{"formula": "layered perovskite K2MgF4", "expt.": "density 2.88 g/cm³ (pycnometry)", "xc": "DFT-r2SCAN", "density [g/cm³]": 2.88, "energy above competing phases [meV/atom]": -3, "cohesive energy [eV/atom]": 4.39}
{"formula": "LiGaI2", "sg": "P2_1/m", "xc": "r²SCAN+rVV10", "density [g/cm³]": 3.80, "energy above competing phases [meV/atom]": 67, "cohesive energy [eV/atom]": 2.71}